MnIr2Ga (Fm-3m), Cu substituting for Mn, 1 in 8 / BEEF-vdW (remark: doubtful: it includes the strain energy of another functional's geometry) / ΔE_sub 0.95 eV
Al1 Be1 In1 Se4 (I-4), Al_In[0] defect, supercell of 56 atoms / RS-DDH / calculated maximum bandgap in the neighbourhood of the Fermi energy 2.757 eV / calculated energy gap between occupied and unoccupied states 2.757 eV
Ag2 Al2 Ga4 Mg3(0001) slab (P-3m1), 12.2 Å slab / vdW-DF-cx (remark: doubtful: it includes the strain energy of another functional's geometry) / γ_surf 0.90 J/m²
Sb3AsS6, sheet / rev-vdW-DF2 (remark: doubtful) / electron affinity χ 4.60 eV
Pt3NiCu4 (Amm2), neutral Pt vacancy (next to 5 Cu, 1 Ni and 6 Pt), 32-atom cell / r2SCAN+rVV10 / average DOS within approximately ±0.4 eV of the Fermi level 0.757 states/eV per atom / degree of spin polarisation around EF -30.27 % / net μ_spin per cell 3.5 μB / largest atomic spin magnetic moment 0.769 μB
Cs2 Pd1 Te2 (Pbam), Ga_Pd defect, on 1 of 8 sublattice sites / r2SCAN+SOC (remark: doubtful: it includes the strain energy of another functional's geometry) / ΔE_sub 1.29 eV
Co5 Ga4 Mn1 (P4/mmm) / PBEsol / formation energy per atom -0.27 eV per atom
Cl2 Cs1 F1 Hg1(010) slab (P2_1/m), 6.7 Å slab / r2SCAN (remark: doubtful: the cells may differ in a second way, such as a distortion that only some of them made, so their differences needn't come from the stated change) / γ_surf 0.16 J/m²
N3 Sc2 Zr2(001) slab (C2/m), 5.4 Å slab / HISS+SOC / calculated band-gap energy 0.00 eV
Co9 Fe1 (P-6m2), Ni_Co defect (site 5 of 5), Ni doping level: 11.1% / HSE06 / average DOS within approximately ±0.4 eV of the Fermi level 0.286 states/eV per atom / degree of spin polarisation around EF -22.62 % / net μ_spin per cell 19.43 μB / largest atomic spin magnetic moment 3.136 μB
M-YTaO4 (C2/c), C substituting for O (3-fold site), 6.25% C / r2SCAN / net μ_spin per cell 2 μB / largest atomic spin magnetic moment 1.052 μB
Ag1 Rb5 Sb2 (R-3m), Rb_Ag[0] defect, supercell of 32 atoms / HSE06 / calculated energy gap between occupied and unoccupied states 0.967 eV
P1 S1 Y1 (Pnma) / HSE06 / calculated maximum bandgap in the neighbourhood of the Fermi energy 0.906 eV / calculated energy gap between occupied and unoccupied states 0.906 eV
Co3 Fe2 Ge1(10-10) slab (P-3m1), 6.9 Å slab / PET-OMat-S (machine-learned potential) / γ_surf 2.12 J/m²
BaH2TeO2F4 (Pmn21), (100) surface, 12.3 Å film / r2SCAN+D3(BJ)-ATM / VBM depth below vacuum 7.18 eV
In8 Ir1 O8 (I4/mmm) / PBEsol / average DOS within approximately ±0.4 eV of the Fermi level 0.329 states/eV per atom / degree of spin polarisation around EF -3.22 % / largest atomic spin magnetic moment 0.021 μB
ordered Mg0.5Cd0.5Se (P-4m2), Br_Se defect, on 1 of 16 sublattice sites / HSE06 / calculated maximum bandgap in the neighbourhood of the Fermi energy 2.295 eV / calculated energy gap between occupied and unoccupied states 0.000 eV
As1 Ca2 Rh3 (R-3m), v_Rh[0] defect, vs. pure elements, 24 atoms/cell / HSE06 (remark: doubtful: it includes the strain energy of another functional's geometry) / defect formation energy 1.40 eV
MgCdTe2 (R3m), (11-20) surface, 6.9 Å film / r2SCAN / electron affinity χ 3.31 eV
Ge8 Mo1 Nb2 Ta1 (Pm), Al_Ge defect (site 1 of 8), on 1 of 16 sublattice sites / PBEsol / average DOS within approximately ±0.4 eV of the Fermi level 0.532 states/eV per atom
Sb2Se5 (antimony pentaselenide) (C2/m) / evGW@r2SCAN / calculated band-gap energy 1.42 eV
Au2 Cu1 Ni1 Sn2(001) slab (Immm), 12.7 Å slab / SevenNet-l3i5 (machine-learned potential) / γ_surf 0.44 J/m²
Ag8 Au1 (I4/mmm) / r2SCAN / formation energy per atom -0.03 eV per atom
Ag2 Al3 La2 (C2/m) / HSE12s / average DOS within approximately ±0.4 eV of the Fermi level 0.533 states/eV per atom